First-principles data

DFT-r2SCAN run on RuRhPt2Al4 (P4mm, #99), neutral V_Al defect (next to 8 Pt), 32 atoms/cell finished: N(E) within ~0.4 eV of EF = 0.274 states/eV per atom
DFT-r2SCAN run on In4Ga3P2As5 (Cm, #8), Ge_P defect (site 2 of 2), substitution level 1/6 finished: cell length a = 7.185 Å, lattice constant b = 4.147 Å, lattice parameter c = 23.96 Å, average distance from the impurity site to the 4 nearest atoms = 2.528 Å, atomic volume change ΔΩ/Ω0 = 0.456 %
r²SCAN+rVV10 run on TiMo3S2Te6 (P3m1, #156) finished: N(E) within ~0.4 eV of EF = 0.259 states/eV per atom
DFT-r2SCAN run on Pd4CrCu11 (Amm2), close pair finished: N(E) within ~0.4 eV of EF = 0.385 states/eV per atom, spin polarization P close to the Fermi level = 23.99 %, net spin magnetic moment per cell = 7.752 μB, maximum site-projected spin moment = 3.479 μB, pair interaction energy (negative = attractive) = 0.096 eV
HISS run on NiTeS, sheet (remark: doubtful) finished: E_vac − E_VBM = 4.5 eV
N12 run on LiSn3BiTe5 (R3m, #160), (11-20) surface plane, d_slab = 6.6 Å finished: electron affinity = 3.9 eV
DFT-PBEsol run on LaPtSbO6 (P312, #149), (11-20) surface plane, d_slab = 7.9 Å finished: surface energy γ = 1.5 J/m²
MACE-MPA-0 (machine-learned potential) run on Ba6Hf3ZrO14 (Amm2, #38) finished: enthalpy of formation = -3.4 eV atom⁻¹